Calculated properties

crystal	symmetry	system	theory	result
tetragonal TaGaSr2O6	P4/mcc	-	DFT (PBEsol)	cell parameter a 5.549 Å; c lattice constant 7.989 Å; ρ_calc 7.046 g/cm^3; mean distance to the closest neighbouring atom 2.101 Å; mean nearest-neighbour (NN) distance of gallium for a coordination number of 6 2.002 Å
hexagonal MoNb2TiN4	P-6m2	-	DFT (PBE)	cell parameter a 2.903 Å; c lattice constant 11.43 Å
orthorhombic AlBNP	Pmm2	C at the N position, 25% C doping	DFT (r2SCAN)	cell parameter a 2.847 Å; cell length b 3.262 Å; c lattice constant 4.873 Å; mean distance between the dopant and its 2 nearest neighbours 1.672 Å; relative change in mean atomic volume 1.465 %
rhombohedral Sb2SeTe2	R3m	-	PBE+D3(BJ)	cell parameter a 4.193 Å; c lattice constant 29.09 Å; ρ_calc 6.496 g/cm^3; mean distance to the closest neighbouring atom 2.953 Å; average layer-to-layer distance 9.697 Å